Calculated properties

r²SCAN run on Si₂Ti in Cmcm, C49 structure, axes a < c < b, uniaxial tension along [001], other stresses relaxed (remark: past the first instability in r2SCAN) finished: smallest Christoffel matrix eigenvalue ρv² over all directions at 15% tensile strain = -115.3 GPa, smallest Christoffel matrix eigenvalue ρv² over all directions at 17.5% tensile strain = -3.9 GPa
ωB97M-V//ωB97X-D3(BJ) run on the gas-phase dissociative ionization e⁻ + Mg(EtCp)F → MgF + EtCp⁺ + 2 e⁻ (remark: not checked against measurements; a ground state's spin is unsure) finished: thermochemical threshold E_th(0 K) = 11.41 eV
HSE06 on r2SCAN geometries run on amorphous In-Ga oxide (In:Ga = 1:2), 24 In atoms, defect-free, quenched sample 6 (remark: such values missed their lab check, which had only other elements; a learned potential made the glass) finished: mean absolute ¹¹⁵In quadrupolar coupling constant C_Q over all sites = 222 MHz, average absolute ¹¹⁵In NQCC (C_Q) across the 9 sites bonded to 5 O atoms = 269 MHz, average absolute ¹¹⁵In NQCC (C_Q) across the 14 sites bonded to 6 O atoms = 202 MHz
GGA-PBEsol run on hydroxylated α-Al₂O₃(0001) surface with 15.3 bridging OH groups per nm², band of the symmetric C-H stretch of CH3 bonded to C (one mode per cell) at the reacting site after the step O-H* + Si(nPr)Cl3 → O-Si(nPr)Cl2* + HCl, cell area 1.4 nm² (remark: not checked against measurements; the product may have lower forms) finished: absolute IR intensity A per cell (E-field perpendicular to the surface) = 1.5 km/mol
PBEsol on rescaled r2SCAN geometries run on AlNi in Pm-3m, cleavage fracture on a (110) plane decorated with Al_Ni substitutional defects, Al coverage 2.16 nm⁻², or 1 per 4 primitive cells of the plane, charge-neutral cell, cleaved across a 2.02 Å interplanar gap, both faces terminated by Ni and Al (remark: not checked against measurements) finished: change in relaxed cleavage energy per aluminum atom (energy of segregation from the crystal to the cleaved surface, negative means embrittlement) = -1.29 eV, relaxed (W_sep − W_sep,pure)/W_sep,pure = -12.3 %, ideal work of separation to form two relaxed surfaces = 3.18 J/m²
LDA run on antipolar orthorhombic (Pbca) ZrO2 with N on 1.56% of the anion sites and F on 1.56% of the anion sites, Zr₃₂O₆₂NF supercell, zero stress (remark: not checked against measurements) finished: energy above the polar orthorhombic phase (Pca2_1) = -11.5 meV per formula unit
HSE06 on r2SCAN geometries run on amorphous InGaZnO_x (In/Ga/Zn molar ratio 1/1/4), O atom (bonded to 1 In and 3 Zn; 3.94 Å from the defect) at an O vacancy with one H 2.1 Å away (charge -1; as H on metal; the missing O was bonded to 1 Ga and 2 Zn; the metals nearest to the vacant site are Ga at 1.5 Å, Zn at 1.6 Å, Zn at 1.9 Å, Ga at 3.3 Å and Zn at 3.4 Å) (remark: such values missed their lab check; a learned potential made the glass; it may ionize in a larger cell; metals trap two of the electrons, and in HSE06 such forms are almost never as stable as charge +1; the sign means little, as η is near 1) finished: C_Q(¹⁷O) = -2.48 MHz
HSE06 on r2SCAN+rVV10 geometries run on polar orthorhombic (Pca21) ZrO2 with Zn on 3.12% of the cation sites and W on 3.12% of the cation sites, stress-free, one quasi-random Zr30ZnWO64 cell, uniform polarization reversal with the polar and spacer layers swapping roles (remark: the band's highest image may be no saddle; another path to the same state is lower) finished: calculated electronic band gap (at the transition state) = 4.41 eV
r2SCAN+rVV10 run on (101)-oriented alpha-cristobalite SiO₂ with 4.9 Q3 Si-OH surface sites per nm², band of the antisymmetric N-H stretch of NH2 bonded to Hf (one mode per cell) at the reacting site after the step O-HfI3* + NH3 → O-HfI2(NH2)* + HI (earlier: HfI4 binds at O-H and loses I as HI), cell area 1.6 nm² (remark: not checked against measurements; the product may have lower forms) finished: absolute IR intensity A per cell (E-field perpendicular to the surface) = 7.3 km/mol
optB88-vdW//rev-vdW-DF2 run on HCl(ads) → Cl(ads) + H(ads) on Rh(211) with 5.6 Cl atoms per nm² preadsorbed, surface cell area 1.07 nm² (remark: the same calculation in rev-vdW-DF2 missed its lab check on clean surfaces' barriers) finished: intrinsic activation energy of the surface step, from the adsorbed reactant = 0.12 eV, E_a,rev (from separately adsorbed products) = 0.57 eV
r2SCAN+rVV10 run on ordered In₀.₇₅Al₀.₂₅As in P-43m, Rh dopant on an In site, ordered alloy (remark: this charge state isn't settled) finished: d_min(Rh–As), q = 0 = 2.42 angstrom, distance of the Rh atom from the lattice site, charge 0 = 0.01 angstrom, d_min(Rh–As), q = -1 = 2.44 angstrom, distance of the Rh atom from the lattice site, charge -1 = 0.00 angstrom
rev-vdW-DF2 run on H adatom on Ru(10-15) precovered with 8.9 CO per nm², surface cell area 1.35 nm² (remark: this method missed its lab check on clean surfaces; the search may have missed a lower arrangement of the layer) finished: reaction energy of formation from gaseous H₂ = -0.38 eV, adsorption energy penalty vs. the clean surface (positive = weaker binding) = 0.26 eV
ωB97X-D3(BJ) run on gaseous Cr(C2Me2)(CO)4, name: (2-butyne)tetracarbonylchromium finished: stockholder (Hirshfeld) charge on Cr = 0.26 e, Hirshfeld charge on the 2-butyne ligand = -0.03 e, algebraically smallest Hirshfeld charge of an individual carbon monoxide ligand = -0.08 e, max. signed Hirshfeld charge on one CO ligand = -0.04 e
HSE run on AlN, Ca–Sc complex (Ca_Al–Sc_Al), charge +1, spin 1, about Cs symmetry, nucleus: Sc with 4 N at 2.02 to 2.08 Å, part of the defect, 4.7 Å from the atom with the most spin (remark: transition-metal guests' couplings missed their lab check) finished: isotropic ⁴⁵Sc hyperfine coupling constant A_iso = -0.14 MHz, axial ⁴⁵Sc HFC parameter b (A_∥ = A_iso + 2b) = 0.11 MHz
PBEsol on r2SCAN geometries run on added Ga atom in a-Ni₅₅W₄₅, geometry-optimized from the largest cavities, site average (remark: not checked against measurements; a learned potential made the glass) finished: formation energy in the Ga-rich limit (bulk Ga reference) = -0.42 eV
HSE06 on r2SCAN geometries run on Ga-Zn-O in the amorphous phase (Ga:Zn at. ratio 1:1), O atom (bonded to 2 Ga and 1 Zn; 3.00 Å from the defect) at an O vacancy (charge 0; the missing O was bonded to 2 Ga and 1 Zn; nearest metals Ga at 1.5 Å, Ga at 1.7 Å, Ga at 3.5 Å, Ga at 3.6 Å and Zn at 3.6 Å) (remark: such values missed their lab check; a learned potential made the glass; includes a lasting rearrangement of the glass) finished: C_Q(¹⁷O) = 4.95 MHz